Calculated properties

When La<sub>5</sub>P<sub>4</sub>Sb [C2/m, monoclinic] is calculated with DFT-r2SCAN, the near-Fermi-level density of states (DOS, window half-width ≈ 0.2 eV) is 0.096 states/eV per atom. When La<sub>2</sub>Pd<sub>4</sub>Al<sub>3</sub>Si [P-4m2, tetragonal] (+1.6% biaxial strain in the (100) plane) is calculated with DFT-r2SCAN (remark: doubtful), the near-Fermi-level density of states (DOS, window half-width ≈ 0.2 eV) is 0.583 states/eV per atom. We ran DFT-PBEsol on RhCo<sub>3</sub>Ag<sub>3</sub>Cu [P-4m2, tetragonal] and found that its near-Fermi-level density of states (DOS, window half-width ≈ 0.2 eV) is 1.109 states/eV per atom, its spin polarization near the Fermi level is -68.56 % and its largest on-site spin moment is 1.782 Bohr magnetons. We ran DFT (LDA) on GeBi<sub>2</sub>Se<sub>4</sub> [R-3m, rhombohedral] (+0.8% biaxial strain in the (0001) plane) and found that its near-Fermi-level density of states (DOS, window half-width ≈ 0.2 eV) is 0.429 states/eV per atom. When BaAgPb<sub>6</sub> [P4/mmm, tetragonal] (on the lattice of BaAgIn6) is calculated with DFT-HSE06 (remark: doubtful), the near-Fermi-level density of states (DOS, window half-width ≈ 0.2 eV) is 0.280 states/eV per atom. We ran DFT-PBEsol on Au<sub>2</sub>Cu [Cmcm, orthorhombic] and found that its near-Fermi-level density of states (DOS, window half-width ≈ 0.2 eV) is 0.276 states/eV per atom. We ran SCAN on XA-type Fe<sub>2</sub>CoSi and found that its near-Fermi-level density of states (DOS, window half-width ≈ 0.2 eV) is 0.313 states/eV per atom, its avg. Fermi velocity v<sub>F</sub> is 4.973 10⁵ m/s, its spin polarization near the Fermi level is 71.35 % and its largest on-site spin moment is 2.778 Bohr magnetons. When L12 TiPd<sub>3</sub> is calculated with BLYP, the near-Fermi-level density of states (DOS, window half-width ≈ 0.2 eV) is 0.780 states/eV per atom, the avg. Fermi velocity v<sub>F</sub> is 1.879 10⁵ m/s, the shear modulus (VRH average) is 71.00 GPa, the E<sub>Hill</sub> is 184.7 GPa, the elastic modulus C<sub>11</sub> is 226.0 GPa and the elastic modulus C<sub>12</sub> is 118.5 GPa. When TiCo<sub>5</sub> [Cm, monoclinic] (+1.5% biaxial strain in the (010) plane, other dimensions held) is calculated with DFT-r2SCAN (remark: doubtful), the near-Fermi-level density of states (DOS, window half-width ≈ 0.2 eV) is 0.942 states/eV per atom, the spin polarization near the Fermi level is -45.29 % and the largest on-site spin moment is 1.708 Bohr magnetons. We ran DFT-r2SCAN on LaV<sub>2</sub> [P6/mmm, hexagonal] (remark: not the ground state; doubtful) and found that its near-Fermi-level density of states (DOS, window half-width ≈ 0.2 eV) is 1.723 states/eV per atom and its avg. Fermi velocity v<sub>F</sub> is 2.556 10⁵ m/s. We ran TPSS on OsNiF<sub>6</sub> [R-3, rhombohedral] and found that its near-Fermi-level density of states (DOS, window half-width ≈ 0.2 eV) is 0.573 states/eV per atom, its spin polarization near the Fermi level is -100 % and its largest on-site spin moment is 1.678 Bohr magnetons. We ran PBEsol+D3 on InGaP2 [Pmm2] and found that its near-Fermi-level density of states (DOS, window half-width ≈ 0.2 eV) is 0.351 states/eV per atom and its avg. Fermi velocity v<sub>F</sub> is 10.25 10⁵ m/s.